Simulation summary

Yb$_2$GaPO$_6$ (space group I4/m) by r²SCAN → n(Ga 4p) per atom summed over filled states 0.7, normalized first moment of the occupied Ga 4p projected density of states about E$_F$ -8.90 eV, n(P 3p) per atom summed over filled states 1.0, normalized first moment of the occupied P 3p projected density of states about E$_F$ -10.30 eV, n(O 2p) per atom summed over filled states 4.7, normalized first moment of the occupied O 2p projected density of states about E$_F$ -6.81 eV
LaOI (space group P4/nmm) by r2SCAN+rVV10 → n(La 5d) per atom summed over filled states 1.3, occupied La 5d band center relative to the valence band maximum -2.51 eV, n(La 4f) per atom summed over filled states 0.2, occupied La 4f band center relative to the valence band maximum -1.64 eV, n(O 2p) per atom summed over filled states 4.7, occupied O 2p band center relative to the valence band maximum -2.23 eV